Simulation summary

- hexagonal RbZnP [P-6m2, #187]: PET-MAD-S 1.6 (machine-learned potential) elastic modulus C44 17.56 GPa, Poisson's ratio (Voigt–Reuss–Hill average) 0.215, polycrystalline longitudinal elastic wave velocity vl 4.532 km s⁻¹, transverse wave speed cT in a polycrystalline solid 2.732 km s⁻¹, Debye temperature (elastic) 304.1 K
- orthorhombic Ba2ZnS3 [Pnma, #62], +0.8% biaxial strain in the (001) plane: DFT-r2SCAN electron effective mass 0.58 mₑ
- orthorhombic RuCo3Ni2 [Amm2, #38]: DFT-r2SCAN (remark: doubtful) average volume per atom 11 Å³/atom
- MoH3F3 [R3m], at 8 GPa: r2SCAN+D3(BJ) (remark: doubtful) electron effective mass 2.81 mₑ